Simulation summary

Task: estimate the RPA@r2SCAN result for RuBC in Amm2 (remark: doubtful: it includes the strain energy of another functional's geometry).
Answer: formation energy referenced to the Pmmn phases of RuB2 and RuC2 42.08 meV atom⁻¹

Task: estimate the HSE06 result for the (110) surface of V2CrMn in Fm-3m (4.0 Å film).
Answer: DOS near EF (about ±0.2 eV) 0.891 states/eV per atom

Q: What does PET-OMat-S (machine-learned potential) give for Al4Ru6WTi in Pmmm, orthorhombic?
A: The V/N is 14.1 Å³/atom.

Task: estimate the LDA result for the (1 0 0) surface of BiTeS2O in P4/nmm, tetragonal (slab thickness = 11.8 Å).
Answer: DOS near EF (about ±0.2 eV) 0.286 states/eV per atom

Q: What does PBEsol give for Na_Sr in Ga10PdSr2 in I4/mmm, tetragonal (substituted fraction x = 1/4) (remark: doubtful: it relaxed to a cell whose proportions differ from the given one's by over 8%)?
A: The DOS near EF (about ±0.4 eV) is 0.286 states/eV per atom.

Task: estimate the r2SCAN result for Ni_Ti in cubic strontium titanium oxide (x_Ni = 25%) (remark: doubtful).
Answer: calculated largest gap near EF 0.832 eV
In the lab, undoped SrTiO3 (cubic perovskite, Pm-3m) shows a band gap of 3.2 eV.

Task: estimate the LDA result for Si_Se (site 4 of 4) in 4Ha-niobium diselenide (x_Si = 12.5%).
Answer: DOS near EF (about ±0.4 eV) 0.599 states/eV per atom

Q: What does r2SCAN+rVV10 give for TiMnO4 in P2/c (remark: not the ground state)?
A: The formation energy per atom is -2.71 eV atom⁻¹.

Q: What does r2SCAN give for GaZnAu2Sr in F222, orthorhombic?
A: The unit-cell edge length a is 6.171 Å, the unit cell dimension b is 6.211 Å, the unit-cell parameter c is 11.26 Å, the theoretical density is 9.491 g/cm^3, the mean nearest-neighbour (NN) spacing is 2.762 Å and the average distance between Ga and its 4 nearest neighbours is 2.606 Å.

Q: What does PBEsol give for Al4InAs3Sb2 in Cm, monoclinic?
A: The formation energy per atom is -0.26 eV atom⁻¹.

Q: What does HSE06 give for Sb_Te (next to 4 Cd) in Cd3Mg3Se4Te2 in P3m1, trigonal (substituted fraction x = 1/8)?
A: The calculated HOMO-LUMO energy gap ΔEHL is 0.000 eV.

Q: What does r2SCAN+rVV10 give for the (1 1 0) surface of Au5Hf3 in P4/mmm, tetragonal (slab thickness = 4.9 Å)?
A: The work function is 4.40 eV.

Q: What does HSE06 give for a neutral Se vacancy (site 2 of 4) in MgHgSe2 in P1 (32-atom cell)?
A: The mean radial shift ⟨Δr⟩ of the defect's first neighbours (negative if inward) is -0.098 Å and the largest displacement of a host atom is 1.714 Å.

Q: What does r2SCAN give for Sb_Ti in caesium hexafluorotitanate (Cs2TiF6) in Fm-3m, cubic (substituted fraction x = 1/4)?
A: The unit-cell edge length a is 9.089 Å, the average bond length at the dopant site (6 nearest neighbors) is 2.037 Å and the change in cell volume per atom is 1.826 %.

Task: estimate the SCAN+rVV10 result for Al8As3PSb4 in R-3m, rhombohedral.
Answer: calculated band-gap energy 0.00 eV

Q: What does HSE06+D3 give for NbPo2H in R3m?
A: The calculated minimum direct energy gap is 1.640 eV.

Task: estimate the r2SCAN+SOC result for SnRh8 in I4/mmm, tetragonal.
Answer: formation energy per atom -0.07 eV atom⁻¹

Q: What does HSEsol give for neutral Mg_Ca in InMgCa in P31m, trigonal (27-atom host supercell)?
A: The DOS near EF (about ±0.4 eV) is 0.467 states/eV per atom.

Q: What does HSE06 give for HgMgO2 in R-3m, rhombohedral?
A: The c44 is 5.05 GPa and the Poisson's ratio (Hill) is 0.364.

Q: What does r2SCAN give for neutral V_Y (site 1 of 2) in Sc4Y3N7 in R-3m, rhombohedral (42-atom host supercell) (remark: doubtful: the moment doesn't fit the electron count, so bands are partly filled on this k-mesh)?
A: The total spin magnetic moment of the cell is 1.875 μ_B and the largest single-site spin moment (m_max) is 0.377 μ_B.

Task: estimate the r2SCAN result for GaRhZrMg in F-43m, cubic.
Answer: refractive index at a wavelength of 193 nm 1.336 and imaginary part of the refractive index at 193 nm 2.075

Task: estimate the HSE03 result for a (110) slab of radium telluride (RaTe) (thickness of about 13 Å, with substitution of the outermost Ra by Sr).
Answer: ionization potential 4.54 eV

Q: What does MACE-MPA-0 (machine-learned potential) give for neutral Al_i in aluminium selenide (Al2Se3) in P3m1, trigonal (45-site supercell, μ_Se at the Se-rich limit) (remark: doubtful: it includes the strain energy of another functional's geometry)?
A: The formation energy is 2.91 eV.

Q: What does LDA give for the (11-20) surface of Au2Cu2Sn3Bi in P3m1 (10.7 Å film)?
A: The calculated band-gap energy is 0.00 eV.

Q: What does HSE06 give for Fe_Ir in ZnNiIrTa in I-4m2, tetragonal (substituted fraction x = 1/8)?
A: The DOS near EF (about ±0.4 eV) is 0.221 states/eV per atom.

Q: What does LDA+U give for Mo substituting for Nb (site 2 of 2) in MgGeNb2O8 in Cm (1 in 8)?
A: The total spin magnetic moment of the cell is 1 μ_B and the largest single-site spin moment (m_max) is 0.700 μ_B.

Q: What does PBEsol give for the (11-20) surface of Ba2SnTe3 in P-3m1 (4.8 Å film)?
A: The calculated minimum direct energy gap is 1.797 eV.

Q: What does PBEsol give for neutral v_V in CrVO4-type PVO4 (36 atoms per supercell, pure elements as reference) (remark: not the ground state)?
A: The formation energy is 3.59 eV.

Task: estimate the HSE06 result for Sn_Bi in Bi2InCu2Se2O4 in I4/mmm, tetragonal (substituted fraction x = 1/8) (remark: doubtful: it includes the strain energy of another functional's geometry).
Answer: ΔE_sub 0.18 eV

Task: estimate the HSE06 result for the (1 1 0) surface of Pt3RhNb4 in P4/mmm, tetragonal (slab thickness = 7.9 Å).
Answer: work function 4.49 eV

Task: estimate the HLE17 result for Ta_W (site 1 of 2) in tristrontium tungstate (Sr3WO6) in R-3, rhombohedral (substituted fraction x = 1/4).
Answer: calculated largest gap near EF 3.368 eV and calculated HOMO-LUMO energy gap ΔEHL 0.000 eV

Task: estimate the PBEsol result for Co2VMg in P4/mmm, tetragonal.
Answer: DOS near EF (about ±0.2 eV) 0.805 states/eV per atom, Fermi velocity averaged over the Fermi surface 2.042 10⁵ m/s, spin polarization ratio near the Fermi energy 24.71 %, Voigt–Reuss–Hill shear modulus 71.19 GPa, Young's modulus (Voigt–Reuss–Hill average) 182.9 GPa and c11 247.6 GPa